| Formula | Space group | Functional | g(EF) [per eV per atom] |
|---|---|---|---|
| Sc4Ni2RuGa | R-3m | DFT-r2SCAN | 0.50 |
| Ba4Pd3 | I-43d | DFT-r2SCAN | 0.41 |
| CaIr2Al3 | Cmcm | DFT-r2SCAN | 0.40 |
| Ba2Sr6IrPt | Fm-3m | DFT-r2SCAN | 0.84 |
| Pd5Cu2Au | I4/mmm | DFT-r2SCAN | 0.78 |
| ErRh2Ge2 | I4/mmm | DFT-r2SCAN | 0.47 |
| Fe4SnSb12 | Im-3 | DFT-r2SCAN | 0.26 |
| SmPtGe | Pmmn | DFT-r2SCAN | 0.30 |